DFT results

| formula | system | method | remark | result |
|---|---|---|---|---|
| SrZrO3 perovskite with 1 Zr on Sr sites and 1 strontium vacancy per 8 f.u. | energetically lowest arrangement found, zero-stress geometry, Pmm2, pseudocubic a ≤ b ≤ c, monodomain at 0 K, strain-clamped | r2SCAN+rVV10 with PBEsol's Born charges and ε∞ | this method missed its lab check; the cell is polar, so this may be a frozen ferroelectric's response | isotropic average of the static dielectric tensor 33.5; static relative permittivity along the a axis 43.2; static dielectric constant along b 29.0; static permittivity ε_c 28.4 |
| perovskite compound GdScO3 | (111) layer, +2% equibiaxial strain, P21/c monodomain, pc axes a ≤ b ≤ c, constant-strain conditions at 0 K | r2SCAN+rVV10 with PBEsol's Born charges and ε∞ | not checked against measurements | isotropic average of the static dielectric tensor 25.2; static dielectric constant perpendicular to the film 26.3; static relative permittivity along the a axis 23.1; static dielectric constant along b 23.1; static permittivity ε_c 29.4 |
| monoclinic (P21/c) ZrO2 with La on 3.12% of the cation sites and V on 3.12% of the cation sites | stress-free, one quasi-random Zr30LaVO64 cell | hybrid DFT (HSE06) | - | tr(ε^S)/3 (static, relative) 21.4; minimum principal value of the static relative permittivity tensor at fixed strain 17.1; intermediate principal value of the clamped static dielectric tensor 21.8; largest principal static relative permittivity ε^S 25.2 |
| rutile-phase TiO2 containing 1 Y and 1 V in place of Ti atoms per 16 formula units | most stable of the configurations considered, sp. gr. P1, a ≤ b (ideal rutile axes), single domain at 0 K, cell fixed at its stress-free shape and volume | DFT-LDA | the same calculation in r2SCAN+rVV10 missed its lab check; the rutile cell can't hold a distortion that may lower it; the cell is polar, so this may be a frozen ferroelectric's response; undoped rutile TiO2 comes out much too soft | isotropic average of the static dielectric tensor 206; static relative permittivity along the a axis 174; static dielectric constant along b 168; static permittivity ε_c 276 |
| Hf0.5Zr0.5O2:(La,H) in the polar Pca2₁ phase, 6.25% cation-site La and 3.12% anion-site H | zero external stress, random alloy modelled by one Hf15Zr15La2O62H2 SQS | DFT-LDA | - | tr(ε^S)/3 (static, relative) 23.0; static relative permittivity ε_r along the long axis a at constant strain 20.2; κ along b (static, fixed strain) 24.7; polar-axis (c) static dielectric constant, strain-clamped 24.1 |
| (B + Ta)-doped rutile TiO2 (16-f.u. cell, Ti sites substituted with 1 B and 1 Ta) | most stable of the configurations considered, sp. gr. P1, a ≤ b (ideal rutile axes), single domain at 0 K, cell fixed at its stress-free shape and volume | r2SCAN+rVV10 with PBEsol's Born charges and ε∞ | this method missed its lab check; the rutile cell can't hold a distortion that may lower it; the cell is polar, so this may be a frozen ferroelectric's response; undoped rutile TiO2 comes out much too soft | isotropic average of the static dielectric tensor 146; static relative permittivity along the a axis 132; static dielectric constant along b 134; static permittivity ε_c 174 |
| (001)-stacked superlattice of perovskite-structured CaTiO3 and CaHfO3 | (1/1) cation-plane superlattice, fully relaxed to zero stress, SG P21, pseudocubic setting a ≤ b, single-domain, 0 K, constant strain | DFT-LDA | the same calculation in r2SCAN+rVV10 missed its lab check; the cell is polar, so this may be a frozen ferroelectric's response; r2SCAN+rVV10 overestimates undoped CaTiO3's permittivity | isotropic average of the static dielectric tensor 61.7; out-of-plane static dielectric constant 40.0; static relative permittivity along the a axis 88.7; static dielectric constant along b 56.4; static permittivity ε_c 39.9 |
| P42/nmc-phase HfO2 whose cation sites are 18.8% Eu and whose O sites are 4.69% vacant, the vacancies compensating the dopant | zero external stress, random alloy modelled by one Hf26Eu6O61 SQS | DFT (PBEsol) | the same calculation in r2SCAN+rVV10 missed its lab check; the tetragonal cell is distorted, and is tetragonal only on average; nearer to cubic than to tetragonal | tr(ε^S)/3 (static, relative) 27.1; minimum principal value of the static relative permittivity tensor at fixed strain 25.0; intermediate principal value of the clamped static dielectric tensor 25.9; largest principal static relative permittivity ε^S 30.3 |
| tetragonal (P42/nmc) ZrO2 with Sr on 3.12% of the cation sites and Nb on 6.25% of the cation sites | stress-free, one quasi-random Zr29Nb2SrO64 cell | DFT-LDA | the same calculation in r2SCAN+rVV10 missed its lab check | tr(ε^S)/3 (static, relative) 38.2; minimum principal value of the static relative permittivity tensor at fixed strain 23.5; intermediate principal value of the clamped static dielectric tensor 44.3; largest principal static relative permittivity ε^S 46.9 |
| BaZrO3 perovskite with 2 Sc on Zr sites and 1 oxygen vacancy per 8 f.u. | lowest-energy ordering among those sampled, stress-free, SG Amm2, pseudocubic lattice parameters a ≤ b ≤ c, single domain at 0 K under clamped (fixed-strain) conditions | DFT (PBEsol) | the same calculation in r2SCAN+rVV10 missed its lab check; functionals disagree on whether it's polar; its symmetry isn't settled | isotropic average of the static dielectric tensor 46.3; static relative permittivity along the a axis 43.5; static dielectric constant along b 43.5; static permittivity ε_c 51.9 |
| P42/nmc-phase Hf0.5Zr0.5O2 whose cation sites are 6.25% Ba and whose O sites are 3.12% vacant, the vacancies compensating the dopant | epitaxial constraint: polar phase (001), biaxial strain 0%, orientation of lowest energy for this phase, 1 SQS, Hf15Zr15Ba2O62 | DFT (r2SCAN) | the same calculation in r2SCAN+rVV10 missed its lab check; the tetragonal cell is distorted, and is tetragonal only on average | tr(ε^S)/3 (static, relative) 28.2; zero-frequency out-of-plane permittivity, strain-clamped, with in-plane fourfold axis 32.3; minimum principal value of the static relative permittivity tensor at fixed strain 23.1; intermediate principal value of the clamped static dielectric tensor 29.1; largest principal static relative permittivity ε^S 32.3 |
| perovskite (SrZrO3)_8 cell with N occupying 1 and F occupying 1 of the O positions | lowest-energy config. found, stress = 0, SG P1, pseudocubic a ≤ b ≤ c, single domain, 0 K, const. strain | DFT-LDA | the same calculation in r2SCAN+rVV10 missed its lab check; the cell is polar, so this may be a frozen ferroelectric's response | isotropic average of the static dielectric tensor 31.2; static relative permittivity along the a axis 32.7; static dielectric constant along b 30.0; static permittivity ε_c 31.0 |
| perovskite SrHfO3 with 1 Hf replaced by C in a supercell of 8 formula units | relaxed to zero stress, space group P1, pseudocubic a ≤ b ≤ c, monodomain at 0 K, strain clamped | DFT (PBEsol) | the same calculation in r2SCAN+rVV10 missed its lab check | isotropic average of the static dielectric tensor 25.2; static relative permittivity along the a axis 25.4; static dielectric constant along b 23.7; static permittivity ε_c 26.4 |
| perovskite SrHfO3 with 1 Hf replaced by Ce in a supercell of 8 formula units | SG P-1, relaxed to stress = 0, a_pc ≤ b_pc ≤ c_pc, 1 domain, 0 K, const. strain | DFT (PBEsol) | the same calculation in r2SCAN+rVV10 missed its lab check | isotropic average of the static dielectric tensor 31.5; static relative permittivity along the a axis 34.5; static dielectric constant along b 29.5; static permittivity ε_c 30.4 |
| rock-salt MgO with 2 Sc and 2 Li on Mg sites in a 16-formula-unit supercell | most stable ordering found, relaxed to zero stress, space group C2/m, pc axes ordered a ≤ b ≤ c, single domain at 0 K, clamped lattice | DFT (PBEsol) | the same calculation in r2SCAN+rVV10 missed its lab check; r2SCAN+rVV10 misses the rise in permittivity seen in real (Be,Mg)O films | isotropic average of the static dielectric tensor 12.6; static relative permittivity along the a axis 12.1; static dielectric constant along b 12.9; static permittivity ε_c 12.9 |
| P42/nmc-phase ZrO2 whose cation sites are 18.8% Tb and whose O sites are 4.69% vacant, the vacancies compensating the dopant | zero external stress, random alloy modelled by one Zr26Tb6O61 SQS | hybrid DFT (HSE06) | the same calculation in r2SCAN+rVV10 missed its lab check; the tetragonal cell is distorted, and is tetragonal only on average; nearer to cubic than to tetragonal | tr(ε^S)/3 (static, relative) 33.0; minimum principal value of the static relative permittivity tensor at fixed strain 29.3; intermediate principal value of the clamped static dielectric tensor 33.3; largest principal static relative permittivity ε^S 36.4 |
| rock-salt MgO with 8 Be for Mg in 16 formula units | lowest arrangement found, stress-free, space group I41/a, pseudocubic axes a ≤ b ≤ c, single domain at 0 K and fixed strain | r2SCAN+rVV10 with PBEsol's Born charges and ε∞ | this method missed its lab check; the rock-salt cell is probably only metastable; the rock-salt cell is far from its ideal form; r2SCAN+rVV10 misses the rise in permittivity seen in real (Be,Mg)O films | isotropic average of the static dielectric tensor 8.62; static relative permittivity along the a axis 8.60; static dielectric constant along b 8.63; static permittivity ε_c 8.63 |
| monoclinic (P21/c) ZrO2 where Sc occupies 3.12% of the cation sites and H occupies 1.56% of the anion sites | zero external stress, random alloy modelled by one Zr31ScO63H SQS | DFT (PBEsol) | - | tr(ε^S)/3 (static, relative) 20.3; minimum principal value of the static relative permittivity tensor at fixed strain 16.8; intermediate principal value of the clamped static dielectric tensor 21.2; largest principal static relative permittivity ε^S 22.9 |
| Ge/Sn co-substituted Pca2₁ ZrO2 (Ge on 3.12% of cation sites, Sn on 3.12% of cation sites) | zero external stress, random alloy modelled by one Zr30GeSnO64 SQS | DFT (PBEsol) | - | tr(ε^S)/3 (static, relative) 26.7; static relative permittivity ε_r along the long axis a at constant strain 22.0; κ along b (static, fixed strain) 29.0; polar-axis (c) static dielectric constant, strain-clamped 29.2 |
| HfO2 in the monoclinic P21/c phase with cation-site fractions of 3.12% Al and 3.12% Sc and a compensating O-site vacancy fraction of 1.56% | zero external stress, random alloy modelled by one Hf30AlScO63 SQS | hybrid DFT (HSE06) | - | tr(ε^S)/3 (static, relative) 17.0; minimum principal value of the static relative permittivity tensor at fixed strain 14.8; intermediate principal value of the clamped static dielectric tensor 17.7; largest principal static relative permittivity ε^S 18.5 |
| tetragonal ZrO2:Mg,W (P42/nmc, 6.25% Mg and 6.25% W relative to all cations) | zero external stress, random alloy modelled by one Zr28Mg2W2O64 SQS | DFT-LDA | the same calculation in r2SCAN+rVV10 missed its lab check; the tetragonal cell is distorted, and is tetragonal only on average | tr(ε^S)/3 (static, relative) 41.6; minimum principal value of the static relative permittivity tensor at fixed strain 21.6; intermediate principal value of the clamped static dielectric tensor 49.1; largest principal static relative permittivity ε^S 54.0 |
| tetragonal (P42/nmc) HfO2 with La on 6.25% of the cation sites and V on 6.25% of the cation sites | stress-free, one quasi-random Hf28La2V2O64 cell | hybrid DFT (HSE06) | the same calculation in r2SCAN+rVV10 missed its lab check; the tetragonal cell is distorted, and is tetragonal only on average; the cell is held, and may deform if free; linear only in small fields | tr(ε^S)/3 (static, relative) 39.1; minimum principal value of the static relative permittivity tensor at fixed strain 22.1; intermediate principal value of the clamped static dielectric tensor 45.4; largest principal static relative permittivity ε^S 49.6 |
| monoclinic P21/c ZrO2 with 12.5% cation-site Ho doping and 3.12% of O sites vacant for charge compensation | zero external stress, random alloy modelled by one Zr28Ho4O62 SQS | r2SCAN+rVV10 | - | tr(ε^S)/3 (static, relative) 19.3; minimum principal value of the static relative permittivity tensor at fixed strain 16.6; intermediate principal value of the clamped static dielectric tensor 19.9; largest principal static relative permittivity ε^S 21.5 |
| tetragonal HfO2:Al,P (P42/nmc, 9.38% Al and 9.38% P relative to all cations) | zero external stress, random alloy modelled by one Hf26Al3P3O64 SQS | DFT (PBEsol) | the same calculation in r2SCAN+rVV10 missed its lab check; the tetragonal cell is distorted, and is tetragonal only on average; the cell is held, and may deform if free; linear only in small fields | tr(ε^S)/3 (static, relative) 26.2; minimum principal value of the static relative permittivity tensor at fixed strain 22.0; intermediate principal value of the clamped static dielectric tensor 25.3; largest principal static relative permittivity ε^S 31.3 |
| tetragonal (P42/nmc) HfO2 with Ho on 18.8% of the cation sites and compensating vacancies on 4.69% of the O sites | stress-free, one quasi-random Hf26Ho6O61 cell | r2SCAN+rVV10 | this method missed its lab check; the tetragonal cell is distorted, and is tetragonal only on average; linear only in small fields; nearer to cubic than to tetragonal | tr(ε^S)/3 (static, relative) 28.8; minimum principal value of the static relative permittivity tensor at fixed strain 24.9; intermediate principal value of the clamped static dielectric tensor 26.2; largest principal static relative permittivity ε^S 35.3 |
| rock-salt MgO with 2 Ge for Mg and 2 Mg vacancies per 16 formula units | most stable ordering found, relaxed to zero stress, space group P4/mmm, pc axes ordered a ≤ b ≤ c, single domain at 0 K, clamped lattice | DFT-LDA | the same calculation in r2SCAN+rVV10 missed its lab check; a very soft mode makes the permittivity uncertain along one axis; functionals disagree over twofold along one direction; functionals disagree on whether it's polar; r2SCAN+rVV10 misses the rise in permittivity seen in real (Be,Mg)O films | isotropic average of the static dielectric tensor 49.9; static relative permittivity along the a axis 131; static dielectric constant along b 9.13; static permittivity ε_c 9.13 |
| P42/nmc-phase Hf0.5Zr0.5O2 whose cation sites are 12.5% Ho and whose O sites are 3.12% vacant, the vacancies compensating the dopant | zero external stress, random alloy modelled by one Hf14Zr14Ho4O62 SQS | DFT (PBEsol) | the same calculation in r2SCAN+rVV10 missed its lab check; the tetragonal cell is distorted, and is tetragonal only on average | tr(ε^S)/3 (static, relative) 35.5; minimum principal value of the static relative permittivity tensor at fixed strain 26.4; intermediate principal value of the clamped static dielectric tensor 36.7; largest principal static relative permittivity ε^S 43.6 |
| monoclinic P21/c ZrO2 with 12.5% cation-site Sc doping and 3.12% of O sites vacant for charge compensation | epitaxial constraint: polar phase (001), biaxial strain 0%, orientation of lowest energy for this phase, 1 SQS, Zr28Sc4O62 | r2SCAN+rVV10 | not checked against measurements | tr(ε^S)/3 (static, relative) 18.8; static permittivity normal to the film at fixed strain, with its long axis along the film's normal and its twofold axis in the film's plane 16.4; mean optical dielectric constant 4.78; minimum principal value of the static relative permittivity tensor at fixed strain 16.1; intermediate principal value of the clamped static dielectric tensor 20.0; largest principal static relative permittivity ε^S 20.2 |
| tetragonal (P42/nmc) Hf0.5Zr0.5O2 with La on 6.25% of the cation sites and W on 3.12% of the cation sites | stress-free, one quasi-random Zr15Hf14La2WO64 cell | hybrid DFT (HSE06) | the same calculation in r2SCAN+rVV10 missed its lab check; the tetragonal cell is distorted, and is tetragonal only on average | tr(ε^S)/3 (static, relative) 40.5; minimum principal value of the static relative permittivity tensor at fixed strain 22.5; intermediate principal value of the clamped static dielectric tensor 48.5; largest principal static relative permittivity ε^S 50.4 |
| perovskite compound LaLuO3 | -2% biaxial strain in the (110) film plane, Pnma symmetry, pseudocubic axes a ≤ b, one domain, cell shape and volume fixed, 0 K | DFT-LDA | not checked against measurements | isotropic average of the static dielectric tensor 27.4; static dielectric constant perpendicular to the film 24.7; static relative permittivity along the a axis 26.2; static dielectric constant along b 26.2; static permittivity ε_c 30.0 |
| polar Pca2₁ Hf0.25Zr0.75O2 containing Gd on 6.25% of cation sites together with compensating O-site vacancies on 1.56% of O sites | zero external stress, random alloy modelled by one Zr23Hf7Gd2O63 SQS | hybrid DFT (HSE06) | - | tr(ε^S)/3 (static, relative) 24.2; static relative permittivity ε_r along the long axis a at constant strain 20.6; κ along b (static, fixed strain) 25.4; polar-axis (c) static dielectric constant, strain-clamped 26.5 |
| (Pb, F) co-doped anatase TiO2 (1 Pb_Ti + 2 F_O in 16 f.u.) | most stable ordering identified (P-4m2), optimized at zero stress, undistorted anatase axes labeled so that a ≤ b, single-domain state at 0 K and fixed strain | DFT-LDA | the same calculation in r2SCAN+rVV10 missed its lab check | isotropic average of the static dielectric tensor 38.5; static relative permittivity along the a axis 44.7; static dielectric constant along b 44.7; static permittivity ε_c 26.0 |